Simulation summary

Q: What does DD-RSH-CAM give for Ti on Cd's site in zinc-blende CdTe (F-43m) (remark: this method missed its lab check on levels)?
A: The emission linewidth at 300 K for electron capture by the +1 charge state is 0.27 eV.

Task: estimate the HSE06 hybrid DFT result for Li_Al in ordered In0.125Al0.875N (No. 8) (chemically ordered alloy, 2a site, 4 N neighbors, mean bond length 1.91 Å) (remark: a lower state may be missing).
Answer: emission linewidth at 300 K for electron capture by the -1 charge state 0.60 eV

Q: What does HSE06 hybrid DFT give for Ni_i in antimonselite (Sb2Se3) (remark: a lower state may be missing; this method missed its lab check on levels)?
A: The emission FWHM at 300 K for hole capture in charge state 0 is 0.33 eV.

Task: estimate the DD-RSH-CAM result for Re on Mg's site in MgZn3Se4 (P-43m) (an ordered alloy).
Answer: emission linewidth at 300 K for electron capture by the +2 charge state 0.29 eV

Task: estimate the DD-RSH-CAM result for Ir_Al in ordered AlSb0.75As0.25 (No. 215) (ordered alloy) (remark: a lower state may be missing).
Answer: emission linewidth at 300 K for electron capture by the +1 charge state 0.20 eV

Task: estimate the HSE06 hybrid DFT result for Co_Al in Al7BN8 (No. 8) (ordered-alloy cell, site 4b, N coordination number 4, mean interatomic distance to these N atoms 1.90 Å) (remark: this method missed its lab check on levels).
Answer: emission linewidth at 300 K for electron capture by the 0 charge state 0.60 eV

Task: estimate the DD-RSH-CAM result for Nb_Al in luzonite Ga0.75Al0.25As (ordered alloy).
Answer: emission linewidth at 300 K for electron capture by the +1 charge state 0.19 eV

Task: estimate the DD-RSH-CAM result for Ga_C in CN4Si2 (No. 41) (remark: this method missed its lab check on levels).
Answer: emission linewidth at 300 K for electron capture by the 0 charge state 0.70 eV

Task: estimate the HSE06 hybrid DFT result for Mo_Zn in ordered ZnSe0.25S0.75 (No. 215) (ordered alloy).
Answer: emission FWHM at 300 K for hole capture in charge state 0 0.33 eV

Q: What does HSE06 hybrid DFT give for B_Al in yttrium aluminum garnet (Al5O12Y3) (24d site, 4-fold O coordination, mean distance 1.77 Å)?
A: The emission linewidth at 300 K for electron capture by the +1 charge state is 0.82 eV.

Q: What does DD-RSH-CAM give for Bi on Mg's site in Mg3CdTe4 (P-43m) (an ordered alloy)?
A: The emission FWHM at 300 K for hole capture in charge state 0 is 0.49 eV.

Task: estimate the DD-RSH-CAM result for Ru_Al in ordered AlSb0.5As0.5 (No. 115) (ordered alloy).
Answer: emission FWHM at 300 K for hole capture in charge state -1 0.27 eV